Calculated properties

| Crystal | Space group | Case | Theory | Remark | Isotropic ⁶⁹Ga hyperfine coupling a [MHz] | Axial ⁶⁹Ga hyperfine coupling b (A∥ = a + 2b) [MHz] |
|---|---|---|---|---|---|---|
| wurtzite GaN | #186 | Mn$_{\mathrm{Ga}}$-Li$_{\mathrm{i}}$ associate, charge +1, spin 2, about C1 symmetry, nucleus: Ga with 4 N at 1.88 to 2.00 Å and 1 Li at 2.33 Å, 3.39 Å from the atom with the most spin | PBEsol on HSE06 geometries | the isotropic part lacks core polarization | 29.5 | 1.71 |
| β-Ga$_{2}$O$_{3}$ | - | Sb$_{\mathrm{Ga}}$ defect, charge +1, spin 1/2, on the Ga site with 6 O at a mean 2.00 Å, about Cs symmetry, nucleus: Ga with 4 O at 1.82 to 1.85 Å, 3.42 Å from the atom with the most spin, mean of 2 alike | r2SCAN on HSE06 geometries | this charge is never the stable one; the isotropic part lacks core polarization; in a test radical the isotropic part was over 25% off the all-electron value | 84.9 | 2.39 |
| zinc blende GaP | - | N$_{\mathrm{P}}$-Si$_{\mathrm{Ga}}$ associate, charge 0, spin 1/2, about Cs symmetry, nucleus: Ga with 1 N at 2.12 Å and 3 P at 2.39 to 2.41 Å, 3.29 Å from the atom with the most spin | PBEsol on HSE06 geometries | probably depends on the cell's size; rough, as it's sensitive to the k-mesh; the isotropic part lacks core polarization | 138 | 7.10 |
| zinc blende GaAs | - | O$_{\mathrm{As}}$-Sn$_{\mathrm{Ga}}$ associate, charge +1, spin 1/2, about C3v symmetry, nucleus: Ga with 4 As at 2.45 to 2.46 Å, 8.11 Å from the atom with the most spin, mean of 3 alike | r2SCAN on HSE06 geometries | this charge is never the stable one; the isotropic part lacks core polarization; in a test radical the isotropic part was over 25% off the all-electron value | 11.8 | 1.74 |